Calculated properties

1. In3GaAs2SbP (space group C2, No. 5): CAM-B3LYP (remark: doubtful: it includes the strain energy of another functional's geometry) In3GaAs2Sb2–In3GaAs2P2 mixing energy (Pmm2 endmembers as reference) 9.325 meV per atom